Calculated properties

Sc2Sb2S3Te3 (Cm) by PET-OMat-S (machine-learned potential) -> shear modulus (Hill average) 8.09 GPa, Young's modulus (Hill average) 21.33 GPa, Poisson's ratio (Hill average) 0.318, longitudinal speed of sound in a polycrystal 2.584 km/s, transverse speed of sound in a polycrystal 1.335 km/s, elastic Debye temperature 143.7 K